Calculations on the band of the antisymmetric Hf-O stretch of O bonded to four Hf (mixed with the skeletal bend at Hf bonded to two Cl and three O; skeletal bend at Hf bonded to six O; one mode per cell) at the reacting site before the step (O)2HfCl2* + H2O → (O)2HfCl(OH)* + HCl (earlier: HfCl4 binds at O-H and loses Cl as HCl, then the grafted group loses Cl as HCl to another O-H) on hydroxylated m-HfO₂(1̄11) with 2.3 terminal and 2.3 bridging OH groups per nm² (supercell cross-section 1.3 nm²) with rev-vdW-DF2 yield a ⟨d⟩ of the stretching bonds of 2.105 Å.
Calculations on the band of the C-H stretch of CH2 bonded to C and N (the 3rd highest in wavenumber of 3 such; one mode per cell) at the reacting site after the step Hf(NEtMe)4 → Hf(NEtMe)3* + NEtMe* on clean β-Si₃N₄(0001) slab (supercell cross-section 1.5 nm²) with rev-vdW-DF2 (remark: the product may have lower forms) yield a ⟨d⟩ of the stretching bonds of 1.120 Å.
Calculations on the band of the O-H stretch of weakly hydrogen-bonded OH bonded to two Al (one mode per cell) at the reacting site after the step O-H* + HfI4 → O-HfI3* + HI on hydroxylated α-Al₂O₃(0001) surface with 15.3 bridging OH groups per nm² (supercell cross-section 1.4 nm²) with rev-vdW-DF2 (remark: the product may have lower forms) yield a ⟨d⟩ of the stretching bonds of 0.974 Å.
Calculations on the band of the Ge-Si stretch of SiH bonded to Ge and two Si (mixed with the motion of the slab's own bonds; one mode per cell) at the reacting site after the step SiH2* → SiH* + H* (bridging neighbouring atoms of two dimers in one row (Si and Ge)) on otherwise unpassivated Si(001)-2×1 surface (supercell cross-section 2.4 nm²) with r²SCAN+rVV10 (remark: the product may have lower forms) yield a ⟨d⟩ of the stretching bonds of 2.408 Å and a Cartesian force constant of the bonded pair projected onto the bond axis of 6.0 eV/Å².
Calculations on the band of the Si-O stretch of O bonded to Hf and Si (mixed with the Si-O stretch of OH bonded to Si; motion of the slab's own bonds; the higher in wavenumber of 2 such; one mode per cell) at the reacting site after the step O-H* + O-Hf(C5H5)(NMe2)2* → (O)2Hf(C5H5)(NMe2)* + HNMe2 (earlier: HfCp(NMe2)3 binds at O-H and loses NMe2 as HNMe2) on amorphous SiO₂ with 4.1 OH/nm² (supercell cross-section 1.5 nm²) with r²SCAN+rVV10 (remark: one small patch, and a learned potential made the glass; the product may have lower forms) yield a ⟨d⟩ of the stretching bonds of 1.616 Å, a Cartesian force constant of the bonded pair projected onto the bond axis of 25.5 eV/Å² and a portion of the band attributable to the stated motion of 39 %.
Calculations on the band of the Ge-H stretch of GeH bonded to Ge and two Si (one mode per cell) at the reacting site before the step Si-H* + HfCl4 → Si-HfCl3* + HCl on H-passivated Si₀.₅Ge₀.₅(100)-2×1 surface with one H atom per dimer atom (supercell cross-section 1.2 nm²) with rev-vdW-DF2 (remark: one random arrangement of the alloy) yield a ⟨d⟩ of the stretching bonds of 1.554 Å.
With rev-vdW-DF2, we obtain for the band of the symmetric N-C stretch of CH3 bonded to N (mixed with the rock of CH3 bonded to N; one mode per cell) at the reacting site after the step SiMe3(NMe2) → SiMe3* + NMe2* on bare AlN(10-10) (0.9 nm² cell) (remark: the product may have lower forms) a ⟨d⟩ of the stretching bonds of 1.450 Å.
Calculations on the band of the antisymmetric C-H stretch of CH3 bonded to N (the lower in wavenumber of 2 such; 9 modes per cell) at the reacting site after the step O-H* + Hf(NMe2)4 → O-Hf(NMe2)3* + HNMe2 on fully passivated Ge(100)-2×1 with one OH on each dimer atom along one side of the row and one H on each along the other (supercell cross-section 1.3 nm²) with r²SCAN+rVV10 (remark: the product may have lower forms) yield a ⟨d⟩ of the stretching bonds of 1.101 Å and a Cartesian force constant of the bonded pair projected onto the bond axis of 27.6 eV/Å².
Calculations on the band of the antisymmetric Si-C stretch of CH3 bonded to Si (mixed with the rock of CH3 bonded to Si; one mode per cell) at the reacting site after the step O-H* + SiMe3(NMe2) → O-SiMe3* + HNMe2 on hydroxylated wurtzite ZnO(0001) (5.6 bridging OH/nm²) (supercell cross-section 1.1 nm²) with r²SCAN+rVV10 (remark: the slab has an unscreened polarization field; the product may have lower forms) yield a ⟨d⟩ of the stretching bonds of 1.878 Å, a Cartesian force constant of the bonded pair projected onto the bond axis of 14.0 eV/Å² and a portion of the band attributable to the stated motion of 52 %.
Calculations on the band of the Ti-F stretch of F bonded to Ti (mixed with the motion of the slab's own bonds; one mode per cell) on fluorinated rutile TiO2(110), with 5.2 terminal F and 5.2 bridging F per nm² (supercell cross-section 1.1 nm²) with PBEsol (remark: one of several forms of this termination) yield a ⟨d⟩ of the stretching bonds of 1.754 Å.
With rev-vdW-DF2, we obtain for the band of the N-H stretch of weakly hydrogen-bonded NH bonded to three Ga (6 modes per cell) on GaN(101̄0) surface with each top-layer Ga capped by one OH and each top-layer N by one H (supercell cross-section 1.0 nm²) a ⟨d⟩ of the stretching bonds of 1.037 Å.